First-principles data

r2SCAN ΔSCF on r2SCAN+rVV10 geometries run on hydroxylated monoclinic HfO2(-111), with 2.3 terminal OH and 2.3 bridging OH per nm², C atom (in C6H16HfN2; bonded to 3 H and N; C-N 1.45 Å) of the adsorbed product of the step O-H* + O-Hf(NEtMe)3* → (O)2Hf(NEtMe)2* + HNEtMe (earlier: Hf(NEtMe)4 binds at O-H and loses NEtMe as HNEtMe), coverage 0.76 per nm² (remark: not checked against measurements; the product may have lower forms) finished: C 1s core-level shift (CLS) vs. C bonded to 3 H and N in gas-phase TEMAH, averaged over 4 such atoms = -0.19 eV, initial-state contribution to the C 1s core-level binding-energy shift relative to C bonded to 3 H and N in gaseous Hf(NEtMe)4, averaged over 4 such atoms = 0.42 eV, final-state effect on the carbon 1s binding-energy shift relative to carbon bonded to 3 H and N in gas-phase Hf(NEtMe)4, averaged over 4 such sites = -0.61 eV
HSE06 ΔSCF on r2SCAN+rVV10 geometries run on amorphous SiO2 bearing 4.1 OH groups per square nanometer, C atom (in C6H6N; bonded to H and 2 C; one of 5 alike) of the adsorbed product of the step OH* + aniline → NHPh* + H2O, adsorption density 0.69 nm⁻² (remark: not checked against measurements; one small patch, and a learned potential made the glass; the surface is metastable, as it has a lower form; the product may have lower forms) finished: core-level C 1s binding-energy shift (relative to C bonded to H and 2 C in gaseous aniline, C-C 1.39 to 1.40 Å) = 0.13 eV